| Crystal | System | Method | Remark | Result |
|---|---|---|---|---|
| amorphous InGaZnO4 of low density (4.75 g/cm³) | O atom (bonded to 2 In and 1 Zn at 1.95 to 2.06 Å), defect-free, quenched sample 3 | r²SCAN | such values missed their lab check; a learned potential made the glass | quadrupole coupling C_Q of ¹⁷O 5.40 MHz; field-gradient asymmetry η 0.37 |
| a-InGaZnO (In:Ga:Zn = 4:2:3) | O atom (bonded to 3 In and 1 Zn; 2.99 Å from the defect) at interstitial H (charge -1; as a hydroxyl; nearest metals Zn at 2.5 Å, In at 2.5 Å, In at 2.5 Å, In at 2.7 Å and Zn at 2.9 Å) | LAK on r2SCAN geometries | such values missed their lab check; a learned potential made the glass; it may ionize in a larger cell; metals trap two of the electrons, and in HSE06 such forms are almost never as stable as charge +1; the sign means little, as η is near 1 | quadrupole coupling C_Q of ¹⁷O -2.13 MHz |
| amorphous Ga-Zn oxide (Ga:Zn = 2:1) | O atom (bonded to 2 Ga and 1 Zn; 2.78 Å from the defect) at interstitial H (charge +1; as a hydroxyl; nearest metals Zn at 2.3 Å, Ga at 2.4 Å, Zn at 2.6 Å, Zn at 2.8 Å and Ga at 3.1 Å) | r²SCAN | such values missed their lab check; a learned potential made the glass | quadrupole coupling C_Q of ¹⁷O 5.16 MHz; field-gradient asymmetry η 0.80 |
| amorphous In-Ga-Zn oxide (In:Ga:Zn = 1:2:1) | O atom (bonded to 1 In and 2 Ga at 1.81 to 2.19 Å), defect-free, quenched sample 3 | HSE06 on r2SCAN geometries | such values missed their lab check; a learned potential made the glass | quadrupole coupling C_Q of ¹⁷O 5.82 MHz |
| a-InGaZnO (In:Ga:Zn = 2:1:2) | O atom (bonded to 3 In and 1 Ga; 3.97 Å from the defect) at interstitial H (charge +1; as a hydroxyl; nearest metals Zn at 2.4 Å, In at 2.5 Å, Ga at 2.5 Å, Ga at 2.5 Å and Zn at 2.6 Å) | LAK on r2SCAN geometries | such values missed their lab check; a learned potential made the glass | quadrupole coupling C_Q of ¹⁷O 2.41 MHz |
| a-InGaZnO (In:Ga:Zn = 1:1:4) | O atom (bonded to 1 Ga and 2 Zn at 1.84 to 2.02 Å), quenched structure 1, no defects | HSE06 on r2SCAN geometries | such values missed their lab check; a learned potential made the glass | quadrupole coupling C_Q of ¹⁷O 3.77 MHz |
| amorphous In-Ga-Zn oxide (In:Ga:Zn = 10:1:1) | O atom (bonded to 3 In and 1 Ga; 3.48 Å from the defect) at an O vacancy (charge 0; the missing O was bonded to 3 In; nearest metals In at 1.9 Å, In at 2.0 Å, In at 2.3 Å, In at 3.5 Å and In at 3.8 Å) | r²SCAN | such values missed their lab check; a learned potential made the glass; it may ionize in a larger cell; the sign means little, as η is near 1 | quadrupole coupling C_Q of ¹⁷O -1.80 MHz; field-gradient asymmetry η 0.93 |
| amorphous In-Zn-O with In:Zn = 1:1 | O atom (bonded to 2 In and 2 Zn at 1.96 to 2.37 Å), quenched structure 2, no defects | r2SCAN with semicore states | such values missed their lab check; a learned potential made the glass | quadrupole coupling C_Q of ¹⁷O 2.56 MHz |
| amorphous In-Ga-Zn oxide (In:Ga:Zn = 2:1:3) | O atom (bonded to 4 In at 2.03 to 2.35 Å), defect-free, quenched sample 2 | LAK on r2SCAN geometries | such values missed their lab check; a learned potential made the glass | quadrupole coupling C_Q of ¹⁷O -1.50 MHz |
| a-InGaZnO (In:Ga:Zn = 1:3:6) | O atom (bonded to 1 Ga and 2 Zn; 3.81 Å from the defect) at an O vacancy (charge 0; the missing O was bonded to 1 In, 1 Ga and 2 Zn; nearest metals Ga at 1.7 Å, Zn at 1.7 Å, Zn at 1.9 Å, In at 2.8 Å and Ga at 3.5 Å) | HSE06 on r2SCAN geometries | such values missed their lab check; a learned potential made the glass | quadrupole coupling C_Q of ¹⁷O 5.77 MHz |
| amorphous In-Ga-Zn oxide (In:Ga:Zn = 5:1:3) | O atom (bonded to 3 In and 1 Zn; to 2 In and 1 Zn without the defect; 2.75 Å from the defect) at an O vacancy holding one H (charge +1; as H on metal; the missing O was bonded to 3 In and 1 Zn; nearest metals Zn at 1.6 Å, In at 2.1 Å, In at 2.6 Å, Zn at 3.0 Å and In at 3.0 Å) | LAK on r2SCAN geometries | such values missed their lab check; a learned potential made the glass | quadrupole coupling C_Q of ¹⁷O -2.09 MHz |
| amorphous Ga2O3 | O atom (bonded to 3 Ga; 3.47 Å from the defect) at an O vacancy holding one H (charge -1; as H on metal; the missing O was bonded to 3 Ga; nearest metals Ga at 1.6 Å, Ga at 1.6 Å, Ga at 2.1 Å, Ga at 3.3 Å and Ga at 3.4 Å) | LAK on r2SCAN geometries | such values missed their lab check; a learned potential made the glass; metals trap two of the electrons, and in HSE06 such forms are almost never as stable as charge +1 | quadrupole coupling C_Q of ¹⁷O 5.02 MHz |
| a-InGaZnO (In:Ga:Zn = 1:3:2) | O atom (bonded to 2 In and 2 Ga at 1.96 to 2.33 Å), quenched structure 1, no defects | HSE06 on r2SCAN geometries | such values missed their lab check; a learned potential made the glass | quadrupole coupling C_Q of ¹⁷O 2.71 MHz |
| a-InGaZnO (In:Ga:Zn = 2:1:1) | O atom (bonded to 1 In and 2 Zn; 3.98 Å from the defect) at interstitial H (charge +1; as a hydroxyl; nearest metals In at 2.6 Å, Ga at 2.6 Å, In at 2.7 Å, Ga at 2.8 Å and In at 2.8 Å) | HSE06 on r2SCAN geometries | such values missed their lab check; a learned potential made the glass | quadrupole coupling C_Q of ¹⁷O 4.40 MHz |
| amorphous In-Ga-Zn oxide (In:Ga:Zn = 3:2:1) | O atom (bonded to 1 In, 1 Ga and 1 Zn; 3.83 Å from the defect) at an O vacancy (charge 0; the missing O was bonded to 2 In and 1 Zn; nearest metals In at 1.6 Å, In at 2.3 Å, Ga at 2.8 Å, Zn at 2.9 Å and Ga at 3.4 Å) | HSE06 on r2SCAN geometries | such values missed their lab check; a learned potential made the glass | quadrupole coupling C_Q of ¹⁷O -5.29 MHz |